First-principles data

PBEsol (partly with r2SCAN force constants) + T-matrix and Boltzmann transport run on diamond cubic Si (space group #227), Ta in an interstitial position (Ta_i), charge +2, 3 unpaired electrons, no free-carrier scattering, 1e20 defects/cm³ (remark: the same calculation in r2SCAN missed its lab check on dopants that give free carriers; leaves out scattering by the defect's spin or reorientation) finished: lattice thermal conductivity at 300 K (with only the defect's force-constant change, as if it had no mass) = 92.1 W/(m K)
DFT (r2SCAN) run on polar orthorhombic (Pca21) ZrO2 with Y on 6.25% of the cation sites and V on 6.25% of the cation sites, stress-free, one quasi-random Zr28Y2V2O64 cell, uniform polarization reversal with the polar and spacer layers swapping roles (remark: not checked against measurements) finished: switching barrier = 9.9 meV per formula unit, energy of the reversed state relative to the start, with the dopants left in place = 0.2 meV per formula unit, spontaneous polarization (half the charge switched along c) = 37.8 μC/cm²
DFT (r2SCAN) run on alpha-Al2O3, defect pair of Zr substituting for Al and C substituting for Al (Zr_Al–C_Al), charge +2 finished: Bader charge of O (mean over 2 atoms 4.3 Å from the defect's centre) = -1.67 e
DFT-PBEsol run on alpha-cristobalite SiO2 (101) surface carrying 4.9 × 10¹⁴ single silanols/cm², band of the antisymmetric Ir-C stretch of CH bonded to two C and Ir (mixed with the rock of CH2 bonded to two C; the lower in wavenumber of 2 such; one mode per cell) at the reacting site after the step O-H* + Ir(EtCp)(cod) → O-Ir(cod)* + EtCpH (cod = 1,5-cyclooctadiene), 1.6 nm² cell (remark: another conformer than in r2SCAN+rVV10; the product may have lower forms) finished: mean length of the stretching bonds = 2.071 Å
PBE0-D3(BJ)/SMD//B3LYP-D4 run on cleavage of the Hf-O bond in Hf(OSiH3)2(OH)-OSiH3 (a model cluster for Hf silicate) by aqueous HCl, 3 further explicit waters, etchant at 1 mol/L, its parts already together, a path on which the metal first binds the new group (remark: this method missed its lab check; the metal has fewer neighbors than in many solids, so may react far more easily than its film; the metal may hold too few waters; ωB97M-V's barriers on metals are below measured ones; forms with a further bridge, which can be much lower, were left out) finished: Gibbs energy barrier at 25 °C (largest rise from the reactants or any minimum reached first) = 74.5 kJ/mol, log10 of the Eyring rate per bond in s⁻¹ (25 °C, 1 mol/L of preassociated etchant) = -0.3
r2SCAN on HSE06 geometries run on baddeleyite (ZrO2), defect pair of Sr substituting for Zr and Nb substituting for Zr (Sr_Zr–Nb_Zr), charge 0, spin 1/2, about C1 symmetry, nucleus: Zr with 7 O at 2.04 to 2.32 Å, 3.91 Å from the atom with the most spin (remark: this charge is never the stable one; the isotropic part is numerically unsure by about 3 MHz; the isotropic part lacks core polarization; in a test radical the isotropic part was over 25% off the all-electron value) finished: isotropic ⁹¹Zr hyperfine coupling a = -5.72 MHz
rev-vdW-DF2 run on clean Mo(110), band of the antisymmetric C-H stretch of CH3 bonded to O (2 modes per cell) at the reacting site before the step OMe* → O* + CH3* (earlier: OMe is adsorbed alone), 1.1 nm² cell (remark: not checked against measurements) finished: infrared intensity (per cell, field normal to the surface) = 0.0 km/mol
optB88-vdW on rev-vdW-DF2 geometries run on pristine (0001) surface of hexagonal La2O3, ordered monolayer of the alcohol C4H10O (R-OH → RO* + H*, R = butyl, H* on a surface anion), 3.74 molecules per nm², 2 per cell (remark: not checked against measurements; includes a rearrangement of the surface) finished: reaction energy per molecule (from the uncoated surface and the gas, negative if favourable) = -1.61 eV